Calculated properties

At the r2SCAN level, As substituting for P (site 2 of 2) in P2WO8 in C2/m (1 in 8) shows a calculated widest DOS gap near the Fermi level EF of 2.567 eV and a calculated ε(lowest unoccupied) − ε(highest occupied) of 2.567 eV.
According to HSE06, a magnesium-for-silver substitution in AgBi2O3F in No. 11 (substituted fraction x = 1/4) has a calculated widest DOS gap near the Fermi level EF of 2.328 eV and a calculated ε(lowest unoccupied) − ε(highest occupied) of 0.000 eV.
According to HSE06, alpha-GeS has a calculated widest DOS gap near the Fermi level EF of 1.694 eV and a calculated ε(lowest unoccupied) − ε(highest occupied) of 1.694 eV. When it is measured, the band gap is 1.65 eV.
According to HSE06, V2OF4 in No. 2 has a calculated widest DOS gap near the Fermi level EF of 2.743 eV and a calculated ε(lowest unoccupied) − ε(highest occupied) of 2.743 eV.
According to HISS, Se substituting for Ga in wurtzite GaN in P63mc (1 in 18) has a calculated widest DOS gap near the Fermi level EF of 1.662 eV, a calculated ε(lowest unoccupied) − ε(highest occupied) of 1.662 eV, a total spin magnetic moment of the cell of 1 μB and a max. atomic spin moment ms of 0.429 μB. Experimentally, undoped GaN (2H, P63mc) has a band gap of 3.39 eV (300 K).
According to PBEsol, a neutral missing zinc atom (site 1 of 5) in Mg3Zn5S5Se3 in No. 156 (64-atom host supercell) has a calculated widest DOS gap near the Fermi level EF of 1.452 eV and a calculated ε(lowest unoccupied) − ε(highest occupied) of 0.000 eV.
At the MS2 level, Cl substituting for O (site 1 of 2) in CsH2AsO4 in Fdd2 (1 in 16) shows a calculated widest DOS gap near the Fermi level EF of 2.257 eV and a calculated ε(lowest unoccupied) − ε(highest occupied) of 0.969 eV.
According to HISS+SOC, a cadmium-for-mercury substitution (site 2 of 2) in MgHg2Zn3Te6 in No. 156 (substituted fraction x = 1/8) has a calculated widest DOS gap near the Fermi level EF of 1.295 eV and a calculated ε(lowest unoccupied) − ε(highest occupied) of 1.295 eV.